Computed values

PbCd3S3Te (space group P3m1) by PBEsol => calculated smallest direct gap 0.428 eV
Al2PAs (space group Pmc21), +1.5% uniaxial strain along [100], other dimensions held by DSH => calculated smallest direct gap 2.477 eV
GaInSe2 (space group Cm) by HSEsol => calculated smallest direct gap 1.770 eV
tetragonal germanium dioxide by HSE06 => calculated smallest direct gap 3.737 eV [observed: band gap 4.68 eV (rutile)]
AlGa3PAs3 (space group R3m), at 6 GPa by B3PW91 => calculated smallest direct gap 2.573 eV
ZrSn2Se6 (space group C2/m) by r2SCAN+D3(BJ) => calculated smallest direct gap 0.637 eV
CsPtO6I (space group P312) by r2SCAN => calculated smallest direct gap 2.553 eV
Ti3HfSi2C6 (space group P3m1), +1.5% biaxial strain in the (0001) plane by DD-PBE0 => calculated smallest direct gap 1.371 eV
Al4PAs3 (space group P-4m2) by PBE0 => calculated smallest direct gap 2.912 eV
silver gallium telluride (space group I-42d), +3% biaxial strain in the (110) plane, other dimensions held by DD-r2SCANH => calculated smallest direct gap 1.066 eV [observed: unstrained AgGaTe2 (chalcopyrite, I-42d): band gap 1.32 eV (298 K, direct)]
Na2RbSbO4 (space group I-42m), +3% biaxial strain in the (001) plane by HISS => calculated smallest direct gap 5.226 eV
Sn2PtFeNb2 (space group I-42d) by r2SCAN => calculated smallest direct gap 0.824 eV
γ-indium monoselenide, -2% uniaxial strain along [1-100] by evGW@r2SCAN => calculated smallest direct gap 1.683 eV [observed: unstrained InSe (rhombohedral, R3m): smallest direct gap 1.35 eV]
barium hexafluorostannate (space group Fm-3m), -0.8% biaxial strain in the (001) plane by HSE06 => calculated smallest direct gap 8.231 eV, energy relative to the unstrained cell 1.124 meV/atom, mean in-plane stress, positive in tension -0.977 GPa
Cs5CuO2Te (space group P4/mmm), at 1.5 GPa by PBEsol => calculated smallest direct gap 0.824 eV
Hf2IClBr4 (space group Pm) by r2SCAN+D3(BJ) => calculated smallest direct gap 0.402 eV